Relaxed structures from a DFT study of Co(iPr-dad)2 adsorbed on Co/Si-terminated CoSi(100) precovered with 15.4 Si per nm²

They can include metastable forms and reference structures, such as a clean host or a free molecule. Learned potentials proposed many of the starting structures, and made any amorphous part.

A slab (C16Co65H32N4Si88), relaxed in rev-vdW-DF2 with the first 64 atoms held:
205
Lattice="12.4992 0 0 0 12.4992 0 0 0 30" pbc="T T F"
Co 0 2.219 6
Co 6.25 2.219 6
Co 3.125 5.344 6
Co 9.374 5.344 6
Co 0 8.469 6
Co 6.25 8.469 6
Co 3.125 11.594 6
Co 9.374 11.594 6
Si 0.983 0 6.055
Si 7.232 0 6.055
Si 4.107 3.125 6.055
Si 10.357 3.125 6.055
Si 0.983 6.25 6.055
Si 7.232 6.25 6.055
Si 4.107 9.374 6.055
Si 10.357 9.374 6.055
Si 4.687 0.58 6.874
Si 10.937 0.58 6.874
Co 2.468 1.562 6.929
Co 8.718 1.562 6.929
Si 1.562 3.704 6.874
Si 7.812 3.704 6.874
Co 5.593 4.687 6.929
Co 11.842 4.687 6.929
Si 4.687 6.829 6.874
Si 10.937 6.829 6.874
Co 2.468 7.812 6.929
Co 8.718 7.812 6.929
Si 1.562 9.954 6.874
Si 7.812 9.954 6.874
Co 5.593 10.937 6.929
Co 11.842 10.937 6.929
Co 4.687 2.468 8.21
Co 10.937 2.468 8.21
Co 1.562 5.593 8.21
Co 7.812 5.593 8.21
Co 4.687 8.718 8.21
Co 10.937 8.718 8.21
Co 1.562 11.842 8.21
Co 7.812 11.842 8.21
Si 0.58 1.562 8.264
Si 6.829 1.562 8.264
Si 3.704 4.687 8.264
Si 9.954 4.687 8.264
Si 0.58 7.812 8.264
Si 6.829 7.812 8.264
Si 3.704 10.937 8.264
Si 9.954 10.937 8.264
Co 5.344 0 9.139
Co 11.594 0 9.139
Si 3.125 0.983 9.084
Si 9.374 0.983 9.084
Co 2.219 3.125 9.139
Co 8.469 3.125 9.139
Si 0 4.107 9.084
Si 6.25 4.107 9.084
Co 5.344 6.25 9.139
Co 11.594 6.25 9.139
Si 3.125 7.232 9.084
Si 9.374 7.232 9.084
Co 2.219 9.374 9.139
Co 8.469 9.374 9.139
Si 0 10.357 9.084
Si 6.25 10.357 9.084
Co 6.251 2.225 10.43
Co 12.498 2.208 10.424
Co 3.121 5.337 10.427
Co 9.376 5.334 10.45
Co -0.001 8.453 10.427
Co 6.247 8.456 10.431
Co 3.122 11.576 10.424
Co 9.378 11.595 10.438
Si 7.239 0.015 10.475
Si 4.118 3.137 10.485
Si 10.358 3.132 10.498
Si 0.977 6.244 10.481
Si 7.234 6.242 10.495
Si 4.117 9.374 10.486
Si 10.361 9.375 10.487
Si 0.976 12.487 10.463
Si 4.701 0.585 11.284
Si 10.943 0.575 11.297
Co 2.492 1.549 11.271
Co 8.727 1.573 11.34
Si 1.563 3.7 11.282
Si 7.812 3.722 11.31
Si 4.691 6.827 11.299
Si 10.948 6.813 11.308
Co 2.492 7.808 11.311
Co 8.735 7.805 11.315
Si 1.561 9.942 11.282
Si 7.82 9.967 11.272
Co 5.604 10.951 11.322
Co 5.609 4.7 11.37
Co 11.833 4.682 11.409
Co 11.824 10.94 11.375
Co 1.547 11.809 12.644
Si 0.622 1.514 12.695
Co 10.988 2.412 12.684
Co 4.718 2.475 12.688
Si 3.7 4.669 12.724
Co 1.55 5.581 12.672
Co 7.798 5.606 12.74
Si 0.612 7.775 12.723
Si 6.833 7.764 12.748
Co 4.728 8.688 12.697
Co 10.991 8.672 12.678
Si 3.718 10.884 12.737
Co 7.828 11.897 12.675
Si 6.811 1.565 12.754
Si 9.957 4.644 12.826
Si 9.96 10.918 12.799
Si 3.115 0.843 13.328
Co 2.291 2.994 13.447
Si 3.102 7.168 13.426
Si 9.39 7.189 13.428
Co 8.449 9.308 13.443
Si 6.309 10.342 13.395
Si 9.415 0.924 13.467
Co 8.431 3.039 13.531
Si 0.073 3.985 13.521
Si 6.269 4.012 13.55
Co 2.201 9.309 13.527
Si 0.03 10.25 13.469
Co 5.25 12.458 13.576
Co 5.2 6.147 13.651
Co 11.544 6.212 13.714
Co 11.588 12.441 13.714
Si 7.515 0.007 14.975
Si 11.659 2.178 15.027
Si 3.987 2.511 15.002
Si 1.517 11.843 15.03
Si 1.333 5.526 15.072
Si 7.917 6.104 15.138
Si 11.535 8.491 15.077
Si 5.384 8.958 15.104
Si 9.548 9.693 15.449
Si 9.629 3.179 15.542
Si 10.225 5.448 15.495
Si 7.646 8.402 15.488
Si 10.111 11.979 15.512
Si 3.783 0.184 15.595
Si 7.481 2.295 15.559
Si 1.334 3.198 15.553
Si 3.628 6.21 15.617
Si 3.138 8.513 15.557
Si 5.791 5.267 15.746
Si 1.117 9.623 15.731
Si 5.651 11.278 15.691
Si 12.205 0.302 16.288
Si 12.105 6.591 16.342
Si 5.575 3.168 16.739
H 2.49 4.3 17.532
H 7.696 4.285 17.672
H 6.501 12.391 17.821
H 8.482 6.58 18.139
H 1.84 1.508 18.309
H 10.012 4.548 18.414
C 2.903 1.686 18.499
H 0.586 3.158 18.549
H 6.742 6.431 18.512
H 3.521 12.062 18.511
C 3.845 0.604 18.582
C 2.579 4.083 18.623
H 5.004 10.617 18.62
N 3.418 2.874 18.691
C 7.868 4.576 18.721
N 5.081 0.966 18.841
C 7.75 6.1 18.809
H 4.282 5.41 18.877
C 6.162 12.47 18.882
Co 5.304 2.873 19.034
H 9.353 2.997 18.99
C 9.274 4.09 19.091
H 0.62 4.83 19.125
H 2.683 6.188 19.06
C 1.16 3.872 19.157
H 7.656 1.469 19.347
C 3.265 5.279 19.274
C 5.719 11.073 19.32
H 6.599 10.414 19.351
N 6.807 3.917 19.521
H 8.198 12.278 19.559
C 7.354 0.472 19.69
H 7.941 6.459 19.832
H 9.549 4.366 20.12
H 1.18 3.517 20.2
H 5.268 11.094 20.324
H 3.344 5.157 20.364
H 7.117 0.539 20.762
H 3.327 1.674 20.939
C 6.937 4.111 20.852
N 5.019 2.866 20.951
H 7.753 4.697 21.276
C 5.962 3.512 21.634
C 3.995 2.119 21.692
H 5.192 0.306 21.869
H 2.709 3.859 22.002
C 4.599 0.971 22.509
C 3.148 3.037 22.582
H 5.966 3.553 22.727
H 3.8 0.377 22.978
H 2.33 2.465 23.044
H 5.253 1.351 23.308
H 3.751 3.475 23.392

A slab (C16Co65H32N4Si88), relaxed in rev-vdW-DF2 with the first 64 atoms held:
205
Lattice="12.4992 0 0 0 12.4992 0 0 0 30" pbc="T T F"
Co 0 2.219 6
Co 6.25 2.219 6
Co 3.125 5.344 6
Co 9.374 5.344 6
Co 0 8.469 6
Co 6.25 8.469 6
Co 3.125 11.594 6
Co 9.374 11.594 6
Si 0.983 0 6.055
Si 7.232 0 6.055
Si 4.107 3.125 6.055
Si 10.357 3.125 6.055
Si 0.983 6.25 6.055
Si 7.232 6.25 6.055
Si 4.107 9.374 6.055
Si 10.357 9.374 6.055
Si 4.687 0.58 6.874
Si 10.937 0.58 6.874
Co 2.468 1.562 6.929
Co 8.718 1.562 6.929
Si 1.562 3.704 6.874
Si 7.812 3.704 6.874
Co 5.593 4.687 6.929
Co 11.842 4.687 6.929
Si 4.687 6.829 6.874
Si 10.937 6.829 6.874
Co 2.468 7.812 6.929
Co 8.718 7.812 6.929
Si 1.562 9.954 6.874
Si 7.812 9.954 6.874
Co 5.593 10.937 6.929
Co 11.842 10.937 6.929
Co 4.687 2.468 8.21
Co 10.937 2.468 8.21
Co 1.562 5.593 8.21
Co 7.812 5.593 8.21
Co 4.687 8.718 8.21
Co 10.937 8.718 8.21
Co 1.562 11.842 8.21
Co 7.812 11.842 8.21
Si 0.58 1.562 8.264
Si 6.829 1.562 8.264
Si 3.704 4.687 8.264
Si 9.954 4.687 8.264
Si 0.58 7.812 8.264
Si 6.829 7.812 8.264
Si 3.704 10.937 8.264
Si 9.954 10.937 8.264
Co 5.344 0 9.139
Co 11.594 0 9.139
Si 3.125 0.983 9.084
Si 9.374 0.983 9.084
Co 2.219 3.125 9.139
Co 8.469 3.125 9.139
Si 0 4.107 9.084
Si 6.25 4.107 9.084
Co 5.344 6.25 9.139
Co 11.594 6.25 9.139
Si 3.125 7.232 9.084
Si 9.374 7.232 9.084
Co 2.219 9.374 9.139
Co 8.469 9.374 9.139
Si 0 10.357 9.084
Si 6.25 10.357 9.084
Co 0.009 2.219 10.42
Co 6.25 2.229 10.427
Co 3.112 5.334 10.442
Co 9.377 5.342 10.447
Co 0.001 8.45 10.436
Co 6.241 8.456 10.429
Co 3.124 11.568 10.437
Co 9.375 11.581 10.432
Si 7.238 0.011 10.469
Si 4.114 3.135 10.483
Si 10.362 3.156 10.463
Si 0.974 6.237 10.506
Si 7.231 6.247 10.491
Si 4.114 9.37 10.493
Si 10.365 9.373 10.491
Si 0.98 12.48 10.468
Si 4.713 0.577 11.28
Si 10.932 0.562 11.26
Co 2.493 1.539 11.277
Co 8.719 1.579 11.297
Si 1.566 3.701 11.301
Si 7.813 3.725 11.304
Si 4.685 6.825 11.305
Si 10.946 6.827 11.315
Co 2.483 7.801 11.337
Co 8.737 7.809 11.313
Si 1.553 9.938 11.303
Si 7.817 9.967 11.272
Co 5.619 10.942 11.327
Co 5.6 4.7 11.37
Co 11.844 4.699 11.415
Co 11.826 10.945 11.376
Co 10.964 2.398 12.575
Si 0.612 1.498 12.695
Si 6.828 1.582 12.736
Co 4.723 2.468 12.67
Si 3.692 4.654 12.742
Co 7.782 5.6 12.724
Si 6.833 7.765 12.738
Co 4.728 8.68 12.711
Co 10.997 8.695 12.697
Si 3.741 10.87 12.746
Co 1.546 11.806 12.678
Co 7.829 11.915 12.674
Si 9.948 4.669 12.796
Co 1.531 5.557 12.768
Si 0.606 7.774 12.761
Si 9.957 10.937 12.778
Si 3.141 0.827 13.321
Si 9.371 0.965 13.404
Si 9.373 7.204 13.438
Co 8.452 9.318 13.435
Si 6.332 10.348 13.423
Co 2.274 2.966 13.473
Co 8.441 3.082 13.534
Si 0.018 3.963 13.536
Si 6.273 3.993 13.547
Si 3.103 7.17 13.454
Si 0.005 10.302 13.518
Co 2.197 9.329 13.566
Co 5.305 12.436 13.56
Co 5.199 6.131 13.657
Co 11.504 6.193 13.718
Co 11.509 0.039 13.827
Si 11.193 2.304 14.805
Si 4.046 2.479 14.98
Si 1.771 11.768 15.029
Si 7.623 0.064 15.054
Si 7.974 5.995 15.112
Si 11.534 8.442 15.092
Si 5.415 8.932 15.104
Si 1.392 5.435 15.171
Si 9.54 9.67 15.432
Si 3.975 0.132 15.544
Si 1.381 3.039 15.537
Si 10.191 5.153 15.504
Si 7.68 8.319 15.469
Si 10.05 11.979 15.501
Si 7.641 2.4 15.589
Si 3.157 8.521 15.582
Si 5.813 5.209 15.737
Si 3.667 6.208 15.652
Si 1.105 9.611 15.778
Si 5.817 11.248 15.812
Si 0.287 0.922 15.891
Si 12.019 6.463 16.284
Si 9.814 2.995 16.543
Si 5.595 3.092 16.721
C 10.849 12.167 17.316
H 11.207 11.117 17.351
N 12.006 0.588 17.569
H 2.278 0.715 17.621
H 8.063 5.303 17.68
H 1.798 4.981 17.803
H 0.49 11.258 17.9
C 9.779 12.315 18.283
H 1.467 2.476 18.399
H 9.122 11.449 18.447
C 0.465 12.231 18.43
C 1.928 0.173 18.514
Co 10.833 2.371 18.539
H 3.166 4.094 18.516
H 6.891 1.121 18.55
H 2.546 11.763 18.587
C 2.15 4.473 18.711
C 7.777 5.28 18.74
H 6.678 5.26 18.798
N 9.598 0.928 18.925
H 7.843 3.164 18.988
N 12.291 3.547 18.963
C 1.243 3.295 19.088
H 7.138 11.934 19.061
N 9.8 3.862 19.195
H 8.123 6.213 19.208
C 7.169 0.481 19.402
H 2.139 0.785 19.395
C 8.345 4.037 19.43
C 11.909 4.765 19.355
C 10.538 4.938 19.476
H 2.224 5.221 19.517
H 0.123 5.551 19.603
H 10.087 5.885 19.774
H 11.504 11.351 19.814
C 12.406 11.976 19.827
C 8.534 0.868 19.972
H 6.398 0.599 20.178
H 12.157 0.426 20.325
H 8.466 1.874 20.378
H 0.667 11.452 20.425
C 1.548 2.877 20.534
H 2.613 2.619 20.644
H 9.029 11.402 20.801
H 0.94 2.021 20.853
C 8.041 4.123 20.936
H 6.958 4.022 21.108
C 8.96 12.453 21.123
H 1.331 3.718 21.21
H 8.357 5.1 21.329
H 9.935 0.258 21.529
H 8.564 3.353 21.521
H 8.216 0.01 21.932

A slab (C16Co65H32N4Si88), relaxed in rev-vdW-DF2 with the first 64 atoms held:
205
Lattice="12.4992 0 0 0 12.4992 0 0 0 30" pbc="T T F"
Co 0 2.219 6
Co 6.25 2.219 6
Co 3.125 5.344 6
Co 9.374 5.344 6
Co 0 8.469 6
Co 6.25 8.469 6
Co 3.125 11.594 6
Co 9.374 11.594 6
Si 0.983 0 6.055
Si 7.232 0 6.055
Si 4.107 3.125 6.055
Si 10.357 3.125 6.055
Si 0.983 6.25 6.055
Si 7.232 6.25 6.055
Si 4.107 9.374 6.055
Si 10.357 9.374 6.055
Si 4.687 0.58 6.874
Si 10.937 0.58 6.874
Co 2.468 1.562 6.929
Co 8.718 1.562 6.929
Si 1.562 3.704 6.874
Si 7.812 3.704 6.874
Co 5.593 4.687 6.929
Co 11.842 4.687 6.929
Si 4.687 6.829 6.874
Si 10.937 6.829 6.874
Co 2.468 7.812 6.929
Co 8.718 7.812 6.929
Si 1.562 9.954 6.874
Si 7.812 9.954 6.874
Co 5.593 10.937 6.929
Co 11.842 10.937 6.929
Co 4.687 2.468 8.21
Co 10.937 2.468 8.21
Co 1.562 5.593 8.21
Co 7.812 5.593 8.21
Co 4.687 8.718 8.21
Co 10.937 8.718 8.21
Co 1.562 11.842 8.21
Co 7.812 11.842 8.21
Si 0.58 1.562 8.264
Si 6.829 1.562 8.264
Si 3.704 4.687 8.264
Si 9.954 4.687 8.264
Si 0.58 7.812 8.264
Si 6.829 7.812 8.264
Si 3.704 10.937 8.264
Si 9.954 10.937 8.264
Co 5.344 0 9.139
Co 11.594 0 9.139
Si 3.125 0.983 9.084
Si 9.374 0.983 9.084
Co 2.219 3.125 9.139
Co 8.469 3.125 9.139
Si 0 4.107 9.084
Si 6.25 4.107 9.084
Co 5.344 6.25 9.139
Co 11.594 6.25 9.139
Si 3.125 7.232 9.084
Si 9.374 7.232 9.084
Co 2.219 9.374 9.139
Co 8.469 9.374 9.139
Si 0 10.357 9.084
Si 6.25 10.357 9.084
Co 6.247 2.223 10.427
Co 12.497 2.207 10.426
Co 3.125 5.338 10.428
Co 9.376 5.336 10.447
Co 0.001 8.454 10.426
Co 6.246 8.457 10.432
Co 3.121 11.575 10.423
Co 9.378 11.593 10.438
Si 7.237 0.011 10.472
Si 4.117 3.136 10.486
Si 10.36 3.13 10.499
Si 0.98 6.244 10.48
Si 7.233 6.245 10.496
Si 4.117 9.374 10.489
Si 10.361 9.376 10.486
Si 0.976 12.487 10.464
Si 4.695 0.584 11.286
Si 10.944 0.578 11.298
Co 2.49 1.547 11.275
Co 8.727 1.568 11.328
Si 1.565 3.7 11.282
Si 7.808 3.725 11.299
Si 4.695 6.828 11.303
Si 10.951 6.815 11.306
Co 2.497 7.806 11.313
Co 8.733 7.805 11.316
Si 1.563 9.941 11.282
Si 7.818 9.964 11.275
Co 5.601 10.951 11.327
Co 5.609 4.7 11.371
Co 11.838 4.681 11.407
Co 11.824 10.941 11.374
Co 1.546 11.809 12.644
Si 0.622 1.518 12.701
Si 6.803 1.558 12.739
Co 10.988 2.418 12.697
Co 4.713 2.475 12.689
Si 3.707 4.67 12.727
Co 1.561 5.582 12.671
Co 7.795 5.609 12.74
Si 0.616 7.778 12.719
Co 4.73 8.689 12.706
Co 10.992 8.678 12.676
Si 3.716 10.887 12.741
Co 7.823 11.893 12.671
Si 9.957 4.651 12.811
Si 6.832 7.765 12.757
Si 9.958 10.914 12.796
Si 3.11 0.842 13.342
Si 9.412 0.918 13.447
Co 2.298 2.997 13.445
Si 3.113 7.162 13.432
Si 9.395 7.188 13.425
Co 8.45 9.303 13.449
Si 6.307 10.344 13.403
Co 8.426 3.041 13.491
Si 0.081 3.995 13.52
Co 2.205 9.303 13.522
Si 0.035 10.252 13.467
Si 6.27 4.005 13.554
Co 5.241 12.462 13.584
Co 5.213 6.134 13.666
Co 11.55 6.223 13.692
Co 11.583 12.441 13.713
Si 7.509 0.02 14.967
Si 11.686 2.179 15.049
Si 3.997 2.514 15.017
Si 1.495 11.861 15.037
Si 1.36 5.528 15.07
Si 7.905 6.121 15.141
Si 11.544 8.506 15.068
Si 5.385 9.014 15.143
Si 9.647 3.212 15.432
Si 7.473 2.317 15.504
Si 1.344 3.205 15.55
Si 10.236 5.484 15.468
Si 7.636 8.412 15.498
Si 9.547 9.687 15.454
Si 10.09 11.974 15.498
Si 3.758 0.211 15.631
Si 3.648 6.213 15.636
Si 3.147 8.516 15.551
Si 1.129 9.633 15.722
Si 5.637 11.329 15.709
Si 5.804 5.246 15.773
Si 12.168 0.286 16.297
Si 12.125 6.604 16.319
Si 5.611 3.15 16.786
H 8.498 4.25 17.429
H 3.13 3.062 17.687
H 1.238 4.53 18.034
H 9.32 1.636 18.263
H 6.199 10.67 18.278
H 1.032 2.011 18.444
C 8.264 1.753 18.518
H 10.512 3.29 18.45
C 8.481 4.15 18.543
H 7.773 12.105 18.53
H 2.711 5.388 18.564
H 8.303 6.287 18.643
H 4.422 12.437 18.566
C 7.407 0.625 18.676
C 2.807 3.216 18.729
N 7.699 2.92 18.762
C 2.043 4.541 18.785
H 10.438 5.018 18.807
H 6.74 5.435 18.803
N 6.175 0.913 19.039
H 2.439 1.077 18.992
C 9.941 4.056 18.998
C 1.911 2.035 19.108
Co 5.827 2.81 19.133
C 7.803 5.408 19.079
C 5.776 10.914 19.264
C 5.211 12.331 19.338
N 4.039 3.261 19.545
H 4.959 10.202 19.451
H 1.575 4.712 19.766
H 6.549 10.752 20.032
H 1.558 2.116 20.149
H 10.012 3.838 20.076
H 7.873 5.482 20.173
C 4.58 0.068 20.712
H 4.206 1.091 20.816
C 3.848 3.63 20.823
N 6.122 3.409 20.933
H 3.742 11.869 20.854
H 8.19 3.399 21.018
H 2.86 3.877 21.212
H 7.457 1.097 21.491
H 5.318 12.382 21.507
C 4.995 3.671 21.602
C 7.362 3.26 21.722
C 7.481 1.845 22.294
H 7.311 5.326 22.439
H 4.98 3.885 22.671
H 8.428 1.735 22.844
C 7.51 4.315 22.823
H 6.651 1.638 22.988
H 8.539 4.29 23.21
H 6.838 4.13 23.673

A slab (C16Co65H32N4Si88), relaxed in rev-vdW-DF2 with the first 64 atoms held:
205
Lattice="12.4992 0 0 0 12.4992 0 0 0 30" pbc="T T F"
Co 0 2.219 6
Co 6.25 2.219 6
Co 3.125 5.344 6
Co 9.374 5.344 6
Co 0 8.469 6
Co 6.25 8.469 6
Co 3.125 11.594 6
Co 9.374 11.594 6
Si 0.983 0 6.055
Si 7.232 0 6.055
Si 4.107 3.125 6.055
Si 10.357 3.125 6.055
Si 0.983 6.25 6.055
Si 7.232 6.25 6.055
Si 4.107 9.374 6.055
Si 10.357 9.374 6.055
Si 4.687 0.58 6.874
Si 10.937 0.58 6.874
Co 2.468 1.562 6.929
Co 8.718 1.562 6.929
Si 1.562 3.704 6.874
Si 7.812 3.704 6.874
Co 5.593 4.687 6.929
Co 11.842 4.687 6.929
Si 4.687 6.829 6.874
Si 10.937 6.829 6.874
Co 2.468 7.812 6.929
Co 8.718 7.812 6.929
Si 1.562 9.954 6.874
Si 7.812 9.954 6.874
Co 5.593 10.937 6.929
Co 11.842 10.937 6.929
Co 4.687 2.468 8.21
Co 10.937 2.468 8.21
Co 1.562 5.593 8.21
Co 7.812 5.593 8.21
Co 4.687 8.718 8.21
Co 10.937 8.718 8.21
Co 1.562 11.842 8.21
Co 7.812 11.842 8.21
Si 0.58 1.562 8.264
Si 6.829 1.562 8.264
Si 3.704 4.687 8.264
Si 9.954 4.687 8.264
Si 0.58 7.812 8.264
Si 6.829 7.812 8.264
Si 3.704 10.937 8.264
Si 9.954 10.937 8.264
Co 5.344 0 9.139
Co 11.594 0 9.139
Si 3.125 0.983 9.084
Si 9.374 0.983 9.084
Co 2.219 3.125 9.139
Co 8.469 3.125 9.139
Si 0 4.107 9.084
Si 6.25 4.107 9.084
Co 5.344 6.25 9.139
Co 11.594 6.25 9.139
Si 3.125 7.232 9.084
Si 9.374 7.232 9.084
Co 2.219 9.374 9.139
Co 8.469 9.374 9.139
Si 0 10.357 9.084
Si 6.25 10.357 9.084
Co 6.269 2.23 10.407
Co 12.485 2.212 10.421
Co 3.131 5.343 10.425
Co 9.374 5.344 10.442
Co 6.262 8.47 10.424
Co 12.497 8.461 10.431
Co 3.126 11.577 10.414
Si 10.354 3.12 10.507
Si 4.115 3.154 10.453
Si 0.978 6.247 10.478
Si 7.234 6.256 10.508
Si 4.119 9.381 10.485
Si 10.356 9.377 10.512
Co 9.37 11.587 10.453
Si 0.973 12.49 10.463
Si 7.237 12.486 10.506
Si 4.689 0.573 11.253
Si 10.935 0.567 11.331
Co 8.729 1.543 11.346
Co 2.463 1.56 11.262
Si 1.557 3.707 11.268
Si 7.833 3.73 11.28
Si 4.701 6.824 11.273
Si 10.947 6.827 11.317
Co 2.49 7.794 11.31
Co 8.727 7.803 11.341
Si 1.569 9.946 11.273
Si 7.816 9.963 11.315
Co 5.593 4.724 11.373
Co 11.829 4.69 11.382
Co 5.61 10.934 11.366
Co 11.834 10.935 11.389
Co 4.696 2.465 12.528
Co 4.703 8.635 12.609
Co 1.59 11.831 12.63
Si 0.611 1.528 12.696
Si 6.797 1.56 12.714
Co 10.973 2.417 12.714
Co 1.592 5.58 12.651
Co 7.783 5.632 12.745
Si 0.632 7.78 12.735
Co 11.022 8.684 12.717
Si 3.732 4.654 12.79
Si 9.955 4.668 12.805
Si 6.801 7.785 12.816
Si 3.739 10.899 12.762
Si 9.949 10.945 12.839
Co 7.771 11.867 12.759
Si 3.145 0.912 13.337
Co 2.241 3.028 13.438
Si 6.325 3.934 13.428
Si 3.165 7.121 13.429
Co 8.466 3.053 13.452
Si 0.071 4.014 13.472
Si 9.428 7.192 13.457
Co 2.265 9.293 13.454
Co 8.488 9.296 13.467
Si 0.09 10.29 13.493
Co 5.26 12.482 13.508
Si 9.348 0.932 13.566
Si 6.269 10.256 13.552
Co 11.596 6.182 13.692
Co 11.64 12.439 13.651
Co 5.301 6.008 13.956
Si 1.636 11.952 15.019
Si 6.962 0.22 15.067
Si 11.63 2.35 15.073
Si 1.38 5.718 15.067
Si 7.608 6.323 15.079
Si 11.6 8.692 15.143
Si 3.478 2.517 15.306
Si 3.478 8.764 15.325
Si 9.571 9.837 15.43
Si 4.044 0.185 15.545
Si 7.407 2.543 15.483
Si 9.562 3.411 15.465
Si 10.099 5.709 15.451
Si 10.153 12.126 15.463
Si 1.304 3.425 15.63
Si 5.376 3.905 15.624
Si 7.612 8.619 15.575
Si 3.682 6.464 15.741
Si 1.322 9.694 15.655
Si 5.567 9.791 15.763
Si 12.27 0.394 16.162
Si 12.077 6.705 16.282
Si 5.808 5.92 16.676
Si 5.776 11.788 17.001
H 3.485 9.434 17.821
H 8.182 12.249 17.762
H 5.423 2.688 18.063
H 10.128 1.156 18.32
H 3.116 3.604 18.253
H 10.302 11.098 18.256
H 1.882 11.636 18.263
H 2.454 1.643 18.356
C 3.193 0.88 18.612
C 2.876 11.99 18.552
H 8.616 1.936 18.837
H 8.921 10.107 18.808
C 8.548 12.254 18.802
H 5.762 9.248 18.867
C 3.633 9.717 18.885
N 3.863 11.182 18.878
C 9.283 1.081 19.021
N 4.424 1.151 18.997
C 4.895 2.551 19.033
C 9.472 11.045 18.978
C 3.78 3.593 19.13
H 4.235 4.592 19.201
H 1.456 9.774 19.201
H 4.689 7.88 19.262
Co 5.508 12.085 19.265
C 4.848 8.96 19.407
H 2.231 8.225 19.557
C 2.358 9.315 19.631
N 7.349 12.132 19.669
H 9.681 1.159 20.045
H 3.171 3.429 20.034
H 6.426 3.728 19.988
H 9.912 11.012 19.986
H 6.681 1.966 20.128
C 5.926 2.759 20.139
H 5.015 9.159 20.475
H 2.421 9.583 20.696
C 7.622 12.063 20.989
H 5.447 2.771 21.128
H 3.292 11.655 21.212
N 5.351 11.841 21.16
H 8.642 12.1 21.372
H 3.773 1.487 21.83
C 6.511 11.938 21.812
C 4.099 11.837 21.936
H 4.301 9.738 22.512
C 3.827 0.697 22.59
H 6.574 11.93 22.903
C 4.07 10.708 22.973
H 2.868 0.673 23.129
H 4.619 0.958 23.308
H 3.071 10.646 23.429
H 4.794 10.883 23.782

A slab (Co64Si88), relaxed in rev-vdW-DF2 with the first 64 atoms held:
152
Lattice="12.4992 0 0 0 12.4992 0 0 0 30" pbc="T T F"
Co 0 2.219 6
Co 6.25 2.219 6
Co 3.125 5.344 6
Co 9.374 5.344 6
Co 0 8.469 6
Co 6.25 8.469 6
Co 3.125 11.594 6
Co 9.374 11.594 6
Si 0.983 0 6.055
Si 7.232 0 6.055
Si 4.107 3.125 6.055
Si 10.357 3.125 6.055
Si 0.983 6.25 6.055
Si 7.232 6.25 6.055
Si 4.107 9.374 6.055
Si 10.357 9.374 6.055
Si 4.687 0.58 6.874
Si 10.937 0.58 6.874
Co 2.468 1.562 6.929
Co 8.718 1.562 6.929
Si 1.562 3.704 6.874
Si 7.812 3.704 6.874
Co 5.593 4.687 6.929
Co 11.842 4.687 6.929
Si 4.687 6.829 6.874
Si 10.937 6.829 6.874
Co 2.468 7.812 6.929
Co 8.718 7.812 6.929
Si 1.562 9.954 6.874
Si 7.812 9.954 6.874
Co 5.593 10.937 6.929
Co 11.842 10.937 6.929
Co 4.687 2.468 8.21
Co 10.937 2.468 8.21
Co 1.562 5.593 8.21
Co 7.812 5.593 8.21
Co 4.687 8.718 8.21
Co 10.937 8.718 8.21
Co 1.562 11.842 8.21
Co 7.812 11.842 8.21
Si 0.58 1.562 8.264
Si 6.829 1.562 8.264
Si 3.704 4.687 8.264
Si 9.954 4.687 8.264
Si 0.58 7.812 8.264
Si 6.829 7.812 8.264
Si 3.704 10.937 8.264
Si 9.954 10.937 8.264
Co 5.344 0 9.139
Co 11.594 0 9.139
Si 3.125 0.983 9.084
Si 9.374 0.983 9.084
Co 2.219 3.125 9.139
Co 8.469 3.125 9.139
Si 0 4.107 9.084
Si 6.25 4.107 9.084
Co 5.344 6.25 9.139
Co 11.594 6.25 9.139
Si 3.125 7.232 9.084
Si 9.374 7.232 9.084
Co 2.219 9.374 9.139
Co 8.469 9.374 9.139
Si 0 10.357 9.084
Si 6.25 10.357 9.084
Co 6.263 2.222 10.415
Co 12.495 2.212 10.422
Co 3.133 5.336 10.425
Co 9.373 5.345 10.443
Co 0 8.465 10.426
Co 6.263 8.473 10.421
Co 3.131 11.582 10.426
Co 9.371 11.59 10.446
Si 4.116 3.143 10.469
Si 10.36 3.13 10.498
Si 0.98 6.249 10.472
Si 7.233 6.252 10.503
Si 4.117 9.388 10.482
Si 10.36 9.38 10.502
Si 0.978 12.493 10.47
Si 7.233 12.494 10.497
Si 4.695 0.559 11.284
Si 10.944 0.58 11.31
Co 2.477 1.554 11.285
Co 8.726 1.554 11.325
Si 1.562 3.71 11.268
Si 7.828 3.728 11.28
Si 4.696 6.817 11.272
Si 10.949 6.832 11.311
Co 2.487 7.8 11.3
Co 8.729 7.806 11.334
Si 1.567 9.956 11.274
Si 7.824 9.968 11.296
Co 5.593 4.715 11.384
Co 11.829 4.697 11.376
Co 5.594 10.949 11.388
Co 11.827 10.947 11.383
Co 4.701 2.421 12.559
Co 1.593 5.594 12.64
Co 4.708 8.639 12.586
Co 1.58 11.842 12.641
Si 0.618 1.536 12.713
Si 6.791 1.529 12.745
Co 11.001 2.441 12.697
Co 7.779 5.629 12.738
Si 0.628 7.787 12.724
Co 11.011 8.691 12.704
Co 7.776 11.875 12.73
Si 3.729 4.657 12.79
Si 9.956 4.684 12.805
Si 6.8 7.763 12.781
Si 3.726 10.908 12.792
Si 9.95 10.935 12.817
Si 3.144 0.917 13.382
Co 2.239 3.05 13.44
Co 8.482 3.052 13.439
Si 6.328 3.921 13.439
Si 3.161 7.146 13.421
Si 9.407 0.943 13.453
Si 0.073 4.037 13.464
Si 9.421 7.194 13.452
Co 2.248 9.298 13.454
Co 8.482 9.298 13.46
Si 6.31 10.197 13.476
Si 0.073 10.291 13.472
Co 11.6 6.207 13.692
Co 11.586 12.469 13.703
Co 5.272 12.39 13.765
Co 5.292 6.027 13.917
Si 7.434 0.223 15.01
Si 11.607 2.397 15.102
Si 1.362 5.746 15.05
Si 7.527 6.387 15.058
Si 11.598 8.684 15.121
Si 1.405 12.014 15.05
Si 3.425 2.579 15.348
Si 9.568 3.509 15.429
Si 3.393 8.772 15.379
Si 9.564 9.801 15.445
Si 7.471 2.542 15.52
Si 10.078 5.798 15.46
Si 10.059 12.094 15.489
Si 1.263 3.469 15.632
Si 7.551 8.686 15.558
Si 1.272 9.739 15.643
Si 3.728 0.267 15.653
Si 5.414 3.823 15.651
Si 3.672 6.466 15.717
Si 5.476 9.833 15.676
Si 12.105 0.462 16.294
Si 12.081 6.726 16.294
Si 5.76 11.973 16.531
Si 5.774 5.878 16.653
